Simulation summary

With DFT-r2SCAN, we obtain for grain-boundary Au in bcc Mo, S3 (112)[1-10] symmetric tilt boundary (substituting on the most open Mo site, one solute atom per 0.73 nm²) (remark: this method missed its lab check) a segregation energy ΔE_seg from a bulk Mo substitutional site (negative if bound) of -0.47 eV.